We ran PBEsol on the band of the bend of NH bonded to two Si (the lower in wavenumber of 2 such; one mode per cell) at the reacting site before the step N-H* + Hf(NEtMe)4 → N-Hf(NEtMe)3* + HNEtMe on (0001) face of beta-Si3N4 carrying 6.0 NH2 sites and 6.0 NH sites per nm² (computational cell 1.5 nm² in area) (remark: not checked against measurements; rough, from few k-points) and found that its in-plane infrared intensity Ix + Iy per cell is 140 km/mol. We ran rev-vdW-DF2 on the band of the antisymmetric C-H stretch of CH3 bonded to N (4 modes per cell) at the reacting site after the step O-H* + O-Hf(NEtMe)3* → (O)2Hf(NEtMe)2* + HNEtMe (earlier: Hf(NEtMe)4 binds at O-H and loses NEtMe as HNEtMe) on amorphous SiO2 with 4.1 OH per nm² (1.5 nm² cell) (remark: not checked against measurements; one small patch, and a learned potential made the glass; the product may have lower forms) and found that its IR intensity per cell from the dynamic dipole normal to the surface is 58 km/mol. We ran r²SCAN+rVV10 on the band of the Ge-Si stretch of SiH2 bonded to C and Ge (mixed with the motion of the slab's own bonds; one mode per cell) at the reacting site after the step SiH3CH3(g) → SiH2CH3* + H* (at the two atoms of one dimer (bare Si and bare Ge)) on clean Si(001)-2×1 (2.4 nm² cell) (remark: not checked against measurements; this method's intensities are noisy on Si and Ge, and weak ones by twofold or more; the product may have lower forms) and found that its IR intensity per cell from the dynamic dipole normal to the surface is 0.1 km/mol.